DFT results

Compound & Symmetry & System & Method & Result \\
\hline
InGaAlAs3 & P3m1 & -3% uniaxial strain along [0001] & r2SCAN+D3(BJ) & energy relative to the unstrained cell 9.023 meV/atom; uniaxial stress, positive in tension -3.871 GPa \\
Sc2ZnO4 & R3m & at 12 GPa & RS-DDH & calculated band gap 5.2 eV \\